La<sub>2</sub>NCl (space group #166)
functional: r2SCAN
closest La–N contact distance: 2.56 Å
closest La–Cl contact distance: 3.11 Å